Simulation summary

| crystal | case | theory | remark | adsorption energy (negative if bound) [eV] |
|---|---|---|---|---|
| GaMe3 adsorbed on zinc-blende ZnS(110), with one H2S for each top Zn, a third of them split into SH and H | coverage 0.82 per nm², intact | HSE06-D3//r2SCAN+rVV10 | not checked against measurements | -0.85 |